crystal & symmetry & theory & volume [Å³ per atom] \\
\hline
Mo2Co & I4/mcm & r2SCAN & 13.9 \\